Simulation summary

We ran r2SCAN on SrMg9Al3 (No. 12) and found that its mass density is 2.19 g cm⁻³, its energy relative to competing phases is 20 meV atom⁻¹, its cohesive energy per atom is 2.22 eV/atom and its Fermi-level density of states is 0.36 per eV per atom.

When K3Bi2I6Br3 (No. 164) is calculated with r2SCAN+rVV10, the mass density is 4.22 g cm⁻³, the energy relative to competing phases is 76 meV atom⁻¹ and the cohesive energy per atom is 2.55 eV/atom.

When NdScSn (I4/mmm) is calculated with r2SCAN, the mass density is 6.02 g cm⁻³, the energy relative to competing phases is -63 meV atom⁻¹ and the Fermi-level density of states is 0.51 per eV per atom.

We ran r2SCAN on ZrCoGe (Pnma) and found that its mass density is 7.90 g cm⁻³, its energy relative to competing phases is -54 meV atom⁻¹, its cohesive energy per atom is 5.44 eV/atom and its Fermi-level density of states is 0.64 per eV per atom.